crystal, case, functional, remark, result
amorphous SiBCN with 8 at.% H (Si₂₈B₂₄N₅₄C₈H₁₀ model), "reaction Si-N + HBr → Si-Br + H-N of one molecule with one Si-N bond, at one 1.67 Å bond picked as typical, with the attacked Si bonded to 3 N and 1 C, and the leaving N to 3 Si at angles of 124° and 140° to the bond, in the product", r²SCAN+rVV10, the glass is a bond-switching model; other bonds change too; the attacked bond doesn't fully break, distance from the attacked Si to the leaving N 1.74 Å; distance from the attacked Si to the molecule's Br 2.20 Å; distance from the molecule's Br to the transferred H 2.82 Å; distance from the leaving N to the transferred H 1.05 Å
amorphous SiOCN with 11 at.% H (Si₄₀O₄₀N₁₈C₁₀H₁₄ model), "reaction Si-N + CH3OH → Si-OCH3 + H-N of one molecule with one Si-N bond, at one 1.74 Å bond picked for a low transition state, with the attacked Si bonded to 1 O and 3 N, and the leaving N to 3 Si at angles of 110° and 115° to the bond, in the product", r²SCAN+rVV10, the glass is a bond-switching model; the attacked bond doesn't fully break, distance from the attacked Si to the leaving N 1.93 Å; distance from the attacked Si to the molecule's O 1.75 Å; distance from the molecule's O to the transferred H 1.84 Å; distance from the leaving N to the transferred H 1.03 Å